formula  space group  system  method  adsorption energy of H on a metal or metalloid ion [eV]  adsorption energy of OH on a metal or metalloid ion [eV]  adsorption energy of H on a metal or metalloid ion less that of OH [eV]
VMg₂O₃(101̄2) surface  P3̄m1, no. 164  on: cation  r²SCAN+U  0.04  -1.13  1.17